DFT results

PtSiS (Pca21) by HSE06+SOC → intrinsic Seebeck coefficient along the a axis at 900 K -323 μV/K, thermoelectric power of the undoped crystal parallel to the b axis at 900 K -26 μV/K, intrinsic c-axis thermopower at 900 K -440 μV/K